Simulation summary

## amorphous GaZnO_x (Ga/Zn = 1/5), O atom (bonded to 4 Zn; 3.24 Å from the defect) at interstitial H (charge -1; as a hydroxyl; nearest metals Zn at 2.3 Å, Zn at 2.4 Å, Ga at 2.5 Å, Zn at 2.5 Å and Zn at 2.6 Å)
LAK on r²SCAN geometries results
remark: such values missed their lab check; a learned potential made the glass; it may ionize in a larger cell; metals trap two of the electrons, and in HSE06 such forms are almost never as stable as charge +1; includes a lasting rearrangement of the glass; the sign means little, as η is near 1
¹⁷O quadrupole coupling constant (C_Q): -1.74 MHz

## SiMe3(OMe) adsorbed on bare RuO2(110), undissociated, 0.85 molecules/nm²
r²SCAN+rVV10 results
remark: the slab's magnetism is unchecked; the slab's magnetism is probably much exaggerated; at best metastable, as a reacted form is lower in r2SCAN+rVV10
adsorbate charge state from Bader charge analysis (net charge, electron gain negative): 0.18 e
work function change upon adsorption: -1.13 eV
absolute Hirshfeld spin moment of the adsorbate: 0.02 Bohr magnetons

## the gas-phase dissociative electron attachment e⁻ + SCl3 → SCl2⁻ + Cl
B2GP-PLYP-D3(BJ)//ωB97X-D3(BJ) results
remark: not checked against measurements
reaction threshold energy from thermochemistry at 0 K: -1.40 eV

## HCHO(ads) → HCO(ads) + H(ads) on Ir(111) at a CH precoverage of 3.9 nm⁻², 1.03 nm² of surface per periodic cell
harmonic transition-state theory on r²SCAN+rVV10//rev-vdW-DF2 results
remark: the same calculation in rev-vdW-DF2 missed its lab check on clean surfaces' barriers; the saddle is mainly another motion than the bond's breaking
base-10 logarithm of the forward reaction rate constant in s⁻¹ at 200 °C: 11.9
base-10 logarithm of the forward reaction rate constant in s⁻¹ at 300 °C: 12.0
base-10 logarithm of the forward reaction rate constant in s⁻¹ at 400 °C: 12.1
300 °C reverse rate constant per site at unit coverages, log10(k/s⁻¹): 5.0

## Cl-terminated m-HfO2(-111) (9.2 Cl nm⁻²), reaction HfH2* + 2 Cl* → Hf vacancy + HfH2Cl2(g) at a top Hf atom (originally bonded to 4 O and 3 Cl), simulation cell with a 1.31 nm² cross-section parallel to the surface
rev-vdW-DF2//r²SCAN+rVV10 results
remark: not checked against measurements; includes the strain of a crowded layer; may include a rearrangement of the surface
energy required for desorption of the etch product: 3.28 eV

## the reaction Al(N(CH3)2)3* → Al(N(CH3)2)2* + N(CH3)2* on Al/Ir-terminated IrAl(110)
harmonic transition-state theory on RPBE//rev-vdW-DF2 results
base-10 logarithm of the forward reaction rate constant in s⁻¹ at 200 °C: 1.9
base-10 logarithm of the forward reaction rate constant in s⁻¹ at 300 °C: 3.7
base-10 logarithm of the forward reaction rate constant in s⁻¹ at 400 °C: 5.0
300 °C reverse rate constant per site at unit coverages, log10(k/s⁻¹): 4.1
log10 of the fraction of gas-phase collisions with the surface that lead to reaction at 300 °C: -6.4

## amorphous In-Ga-Zn oxide (In:Ga:Zn = 2:3:1), O atom (neighbours Ga at 1.84 Å (which has 4 O), In at 2.12 Å (4 O), In at 2.24 Å (6 O); 3.26 Å from the defect) at an O vacancy (charge +1; the missing O was bonded to 2 In and 1 Ga; nearest metals In at 1.7 Å, Ga at 1.8 Å, In at 2.5 Å, Ga at 2.9 Å and Zn at 3.0 Å)
LAK on r²SCAN geometries results
remark: not checked against measurements; a learned potential made the glass; this form is never the stable one in HSE06
¹⁷O Fermi contact term: -48.4 MHz
principal value of A(¹⁷O) with the smallest magnitude: -34.4 MHz
¹⁷O HFC tensor principal value of intermediate magnitude: -34.8 MHz
¹⁷O hyperfine principal value (largest in magnitude): -76.1 MHz

## hydrogenated amorphous carbon (a-C:H, 36 at.% H, C96H54 cell), one Kr atom, deepest energy well in a single cell, centered 2.34 Å from the closest atom of the undisturbed matrix, with a closest contact of 2.44 Å between Kr and H
PBE0-D3(BJ) on r²SCAN+rVV10 geometries results
remark: not checked against measurements; the glass is a bond-switching model
E_sol (vs. free gas, < 0 if bound): 0.55 eV

## CH2C(CH2)NH2* on Al-terminated θ-CuAl2(001)
rev-vdW-DF2 results
shortest C–Al bond length between adsorbate and surface: 2.13 Å
C–C bond length in the adsorbate: 1.44 Å
intra-adsorbate C–N bond length: 1.35 Å

## β-Si3N4, P-O pair (P_Si–O_i), energetically preferred configuration in each charge state
hybrid DFT (HSE06) results
remark: the supercell may bias an open shell's anisotropy; a charge isn't stable at this strain; not checked against measurements
CTL (0/-1) referenced to the valence band edge, -2% in-plane biaxial strain on (001): 1.500 eV

## gas-phase reaction YCp2(nPr) → YCp2 + nPr
CCSD(T)//PBE0-D3(BJ) results
remark: not checked against measurements; the program warned about an electronic state
bond dissociation energy at 298 K (as an enthalpy): 287.0 kJ/mol

## gas-phase formation of SiF3OCHO and HF from SiF4 and HCOOH by protonolysis
ωB97X-D3(BJ) results
ΔrS(298 K, 1 bar): -3.4 J/(mol K)
ΔZPE of reaction: -7.7 kJ/mol

## gas-phase DEA pathway of Sb(NH2)2 with Sb(NH2)⁻ as the ionic fragment and NH2 as the neutral fragment
CCSD(T)//ωB97X-D3(BJ) results
remark: not checked against measurements
reaction threshold energy from thermochemistry at 0 K: 1.62 eV

## zinc-blende BP (F-43m, No. 216), Si interstitial defect, +2 charge state, 1 × 10²⁰ defects per cm³, at 300 K within the relaxation time approximation, excluding scattering by free carriers
PBEsol (partly with r²SCAN force constants) + T-matrix and Boltzmann transport results
remark: the same calculation in r2SCAN missed its lab check on dopants that give free carriers; from a small supercell, whose images affect the defect strongly; the force constants are rough
phonon frequency f_50 at 50% of the accumulated κph: 3.1 THz
phonon mean free path (MFP) at which cumulative κ reaches 50% of the total: 1200 nm

## CH3O adsorbed on the Ru(0001) surface with 1.9 preadsorbed EtCp ligands per nm², 1.59 nm² of surface per periodic cell
rev-vdW-DF2 results
remark: this method missed its lab check on clean surfaces
E_f [CH4(g)/H2O(g)/H2(g) reference]: 0.50 eV

## HfSiO4 (I41/amd), interstitial H, in the lowest form on its migration path
DFT (PBEsol) results
remark: not checked against measurements
lowest eigenvalue of the elastic dipole tensor in charge state -1, with the Fermi level at the VBM (positive for lattice expansion): -2.2 eV
P2 (principal elastic dipole components ordered P1 ≤ P2 ≤ P3, positive = expansive), q = -1, EF = E_VBM: 4.0 eV
maximum principal elastic dipole, charge -1, EF − E_VBM = 0 (positive for expansion): 13.0 eV

## D8m W5Si3, monocrystalline, zero surface specularity, mean over crystallographic orientations
r²SCAN + SOC + a Boltzmann size-effect model results
remark: not checked against measurements; its bulk resistivity comes from a calculation that missed its lab check
electrical resistivity as a 5 nm thin film at 295 K: 79.2 μΩ-cm
electrical resistivity as a 10 nm thin film at 295 K: 70.4 μΩ-cm
electrical resistivity as a 20 nm thin film at 295 K: 66.3 μΩ-cm
electrical resistivity as a 50 nm thin film at 295 K: 64.0 μΩ-cm

## TiN(100) (clean surface), reaction [CH3S]* + MoCl5 → Cl* + [CH3S]MoCl4 at a full inhibitor layer of methanethiol (bound by MeSH → CH3S* + ½ H2; 6.2 per nm²), cell footprint 1.78 nm²
optB88-vdW//r²SCAN+rVV10 results
remark: not checked against measurements; from a constrained structure, not a true saddle; its electronic state is in doubt; the adsorbed precursor is ionized, so this holds only at about one per cell
activation energy from the adsorbed state: 0.99 eV

## H3O⁺-mediated Si–O bond hydrolysis in Si(OH)3–OSiF3 (SiO2 cluster model) in aqueous solution, associative pathway, 3 additional explicit waters, etchant concentration 1 mol/L
PBE0-D3(BJ)/SMD//B3LYP-D4 results
remark: this method missed its lab check; probably too high, as the hydronium must stay beside the bond
ΔG‡ at 25 °C (maximum rise in G from the reactants or any prior minimum): 81.7 kJ/mol
log₁₀(k_TST/s⁻¹) per bond (25 °C, [etchant] = 1 M): -1.5

## dissociation of adsorbed (CH3)3CN into adsorbed CH3C(CH2)(CH3)N and H on Mo/Si-terminated tetragonal MoSi2(110)
r²SCAN+rVV10//rev-vdW-DF2 results
remark: not checked against measurements
ΔE_rxn (species adsorbed separately): 0.62 eV

## Sb-doped Si3Ge (P-4m2, 3.12% of Ge sites substituted, 3.8×10²⁰ cm⁻³), alloy with chemical order, periodic uncharged dopants, r2SCAN-optimized lattice of the undoped material, site-symmetry group -42m
DFT (r2SCAN) results
remark: not checked against measurements
average first-shell distance around antimony: 2.564 Å
Sb offset from the regular lattice position: 0.00 Å
mean undoped-host bond length at the substitution site: 2.396 Å

## t-ZrO2 (space group P42/nmc) co-doped with 3.12% La and 3.12% Ga on cation sites plus 1.56% compensating V_O per O site, unstressed, disorder represented by a single Zr30LaGaO63 quasirandom cell
r²SCAN+rVV10 results
remark: not checked against measurements
mean optical dielectric constant: 5.04

## gaseous ZrMe(OMe), name: methoxo(methyl)zirconium
B2GP-PLYP-D3(BJ)//ωB97X-D3(BJ) results
remark: not checked against measurements; a ground state's spin is unsure; spin-contaminated
vertical electron affinity EA_v: 0.48 eV
adiabatic electron affinity (AEA): 0.61 eV

## one Mo atom on suspended single-layer h-BN with a double vacancy, TS for passing through the sheet
r²SCAN+rVV10 results
vertical distance from the sheet midplane: 0.11 Å
electrons lost by Mo according to Bader charge analysis: 1.15 e
local magnetic moment on the Mo atom from Hirshfeld partitioning: 2.77 Bohr magnetons
total spin moment M_tot: 4 Bohr magnetons
minimum Mo–N separation: 1.96 Å
minimum Mo–B separation: 2.08 Å